crystal  space group  functional  energy of mixing from Ca6HfS8 and Ca6HfSe8 in the Fm-3m structure [meV/atom]
Ca6HfSe2S6  Fm-3m, No. 225  LDA  13.90